Simulation summary

Formula; Method; Remark; Log10 of the forward rate constant in s⁻¹ (200 °C); Log10 of the forward rate constant in s⁻¹ (300 °C); Log10 of the forward rate constant in s⁻¹ (400 °C); Log10 of the backward rate constant in s⁻¹ (300 °C, per site at unit coverages)
surface reaction Mo(cyclo[CCHCHCHCH])_ads → Mo_ads + cyclo[CCHCHCHCH]_ads on Mo(111); harmonic transition-state theory on RPBE//rev-vdW-DF2; the saddle has no imaginary mode on a rigid slab; 4.6; 6.0; 7.0; 7.3
elementary step Ru(PF₃)₄* + * → Ru(PF₃)₃* + PF₃* on Ru(0001); harmonic transition-state theory on optB88-vdW//rev-vdW-DF2; "the same calculation in rev-vdW-DF2 missed its lab check on barriers; the saddle has no imaginary mode on a rigid slab"; 11.7; 11.8; 11.8; -0.9